When a two-dimensional crystal of ordered TiS₀.₅Se₁.₅ is calculated with DFT (PBE), the vacuum work function is 5.35 eV.
When Cr2 Li3 Ni1 O6 [C2/m, no. 12] is calculated with PBE+U, the V/N is 9.0 Å3/atom.
When N2 Si1 Zn1 [R3m, no. 160] (under biaxial strain of +0.8% in the (0001) plane) is calculated with r²SCAN+rVV10, the calculated band-gap energy is 0.97 eV.
We ran DFT (PBE) on Bi1 Li1 O6 Ti2 [Pmm2, no. 25] (uniaxial strain ε = +2.4% along [100]) (remark: doubtful) and found that its me* is 1.40 m0.
We ran DFT (r2SCAN) on O4 Sn1 Ti1 [Pnc2, no. 30] and found that its calculated band-gap energy is 3.48 eV.
We ran DFT (PBE) on PbCaTi2O6 [P4/mmm] and found that its V/N is 12.1 Å3/atom.
We ran DFT (PBE) on Hf2 O8 Ti1 Zr1 [P4̄2m, no. 111] and found that its V/N is 10.9 Å3/atom.
When Al2 O6 Sc1 Y1 [P3̄m1, no. 164] (under biaxial strain of +1.6% in the (112̄0) plane) is calculated with SevenNet-l3i5 (machine-learned potential), the energy difference ΔE with respect to the unstrained lattice is 4.935 meV per atom and the half-trace of the in-plane stress tensor (compression negative) is 4.379 GPa.
We ran GW (G0W0 from PBE) on 2H-CuScO₂ ((0001)-plane biaxial strain: -3%, cell clamped out of plane) and found that its calculated band-gap energy is 3.43 eV. In experiments on unstrained CuScO2 (phase not stated), the optical gap is 3.3 eV.
We ran DFT (PBEsol) on Br5 Cd1 Cl1 Cs2 Sn1 [Amm2, no. 38] (at 6 GPa) and found that its V/N is 29.8 Å3/atom.
We ran PET-OMAD-S (machine-learned potential) on ordered SnTe₀.₅Se₀.₅ [Pmc2₁, no. 26] (remark: doubtful: it includes the strain energy of another functional's geometry) and found that its heat of formation is -0.31 eV/atom.
When Nb1 O5 Ta1 [Pm, no. 6] is calculated with SevenNet-l3i5 (machine-learned potential), the V/N is 14.3 Å3/atom.
We ran SevenNet-0 (machine-learned potential) on Cd1 F1 Mg1 N1 [P3m1, no. 156] and found that its lowest zone-center optical phonon frequency (negative if imaginary) is 56.27 1/cm.
When W4TiCN4 [P3m1] is calculated with PW91, the density of states N(E) averaged over approximately EF ± 0.2 eV is 0.514 states/eV per atom.
We ran PET-OMat-S (machine-learned potential) on TlSbSTe [Pmm2] (remark: doubtful: it includes the strain energy of another functional's geometry) and found that its heat of formation is -0.09 eV/atom.
We ran hybrid DFT (HSE06) on Bi1 Fe2 O6 Ti1 [R3, no. 146] and found that its largest atomic spin magnetic moment is 4.132 μB.